Calculated properties

| Crystal | Space group | System | Theory | Remark | Result |
|---|---|---|---|---|---|
| Gd3GaO | Pm-3m | -3.6% uniaxial strain along [001] | PBEsol | not the ground state; without LO-TO splitting | highest phonon wavenumber at q = 0 (without LO–TO splitting) 497 cm^-1 |
| B2 cobalt aluminide | - | +4.5% shear strain between [001] and [110] | PBEsol+DMFT | - | long-time d-shell moment in the paramagnet (maximum over sites) 0.143 μB; largest instantaneous d-shell magnetic moment 1.314 μB; quasiparticle mass renormalisation 1.378 |